First-principles data

r²SCAN predicts that P on the Ni site at the (110) twin boundary in MnP-type NiSi (solute coverage of 2.94 nm⁻²) has a shortest P–Ni interatomic distance of 2.28 Å, a shortest P–Si interatomic distance of 2.29 Å, a Q_Bader of solute P of -1.38 e and a solute-induced expansion normal to the boundary (relative to the clean boundary) of 0.14 Å.

r²SCAN predicts that P bound to the Al vacancy in NiAl (space group Pm-3m) (phosphorus with 8 Ni and 6 Al in its coordination shell) has a minimum P-Ni distance of 2.35 Å, a minimum P-Al distance of 2.93 Å and a P–vacancy distance (vacancy on the nearest ideal Al site) of 0.00 Å.